| Compound | Symmetry | Theory | Density of states within about 0.2 eV of the Fermi energy [states/eV per atom] |
|---|---|---|---|
| Ti<sub>4</sub>C<sub>3</sub>N | R-3m | WC | 0.207 |
| HgCdAsCl | P3m1 | DFT (LDA) | 0.177 |